First-principles data

Crystal & Space group & Case & Theory & Remark & Result \\
\hline
BaNbRhAs2 & I-4m2 & (100) surface, 8.2 Å film & HSE06 & doubtful: it includes the strain energy of another functional's geometry & E$_{surf}$ 1.2 J m⁻² \\
In$_2$Ga$_4$PAs$_5$ & P3m1, No. 156 & Pb dopant on an In site (PbIn) (next to 1 As and 3 P), 12.5% Pb-doped & PBEsol & doubtful & total magnetization of the cell 0.333 Bohr magnetons; maximum site-projected spin moment 0.036 Bohr magnetons \\
Ca$_3$NSb & P6$_3$/mmc, No. 194 & Te dopant on a Sb site (TeSb), 1/6 substitution & PBEsol & - & energy of substitution 0.1 eV \\
ordered Hg$_{0.5}$Zn$_{0.5}$Te & P1, No. 1 & neutral missing Te atom (VTe) (site 1 of 6), 24-atom simulation cell, with respect to the elemental phases & PBEsol & - & formation energy E$_f$ 1.7 eV \\
hexagonal BaTiO3 & P63/mmc & Ag substituting for Ti (site 1 of 2), 1 in 6 & HSE06 & doubtful: it includes the strain energy of another functional's geometry & energy of substitution 12.7 eV \\
Nb$_{14}$ZnSn & P4/mmm, No. 123 & W dopant on a Nb site (WNb) (site 1 of 5), 1/28 substitution & MACE-MPA-0 (machine-learned potential) & - & energy of substitution -0.3 eV \\
Ti$_4$Rh$_4$As$_3$P & P$\bar{4}$3m, No. 215 & - & HSE06 & - & E$_f$ -1.2 eV atom⁻¹ \\
Ag$_5$Cu$_2$Al$_7$ & P$\bar{6}$m2, No. 187 & - & LDA & doubtful: the cell isn't fully relaxed & density of states within about 0.4 eV of the Fermi energy 0.388 states/eV per atom \\
Ti$_2$CF$_2$ MXene & - & neutral missing C atom (VC), 35-atom simulation cell, with respect to the elemental phases & r2SCAN & doubtful: it includes the strain energy of another functional's geometry & formation energy E$_f$ 3.4 eV \\
Rb$_2$TlInI$_4$ & P2/m, No. 10 & Te dopant on an I site (TeI) (next to 2 In, 3 Rb and 1 Tl), 1/16 substitution & r2SCAN+rVV10 & - & total magnetization of the cell 1 Bohr magnetons; maximum site-projected spin moment 0.264 Bohr magnetons \\
YCuSb$_2$(100) surface & P4/nmm, No. 129 & film thickness 8.5 Å & HSE06 & doubtful: it includes the strain energy of another functional's geometry & E$_{surf}$ 0.9 J m⁻² \\
W$_2$NiP$_3$ & C2/m, No. 12 & - & r2SCAN+SOC & - & computed E$_{gap}$ 0.0 eV \\
Cu2CdGeSe2Te2 & Fmm2 & - & LDA & - & density of states within about 0.4 eV of the Fermi energy 0.138 states/eV per atom \\
Ba$_2$SrSeO$_6$ & Fm$\bar{3}$m, No. 225 & - & r2SCAN & - & volume 15 Å³ per atom \\
Ru$_2$CoAl$_3$(100) surface & P4/nmm, No. 129 & film thickness 4.1 Å & PBEsol+SOC & - & magnetization M 0.3 Bohr magnetons per atom \\
Hf$_3$Te$_2$ & I4/mmm, No. 139 & K dopant on a Hf site (KHf) (13-fold site), 1/15 substitution & r2SCAN & - & density of states within about 0.4 eV of the Fermi energy 0.470 states/eV per atom \\